First-principles data

Task: estimate the PBEsol result for Al3As2Sb in I-4m2, #119 (constrained to the Ga3As2Sb lattice).
Answer: compression modulus 69 GPa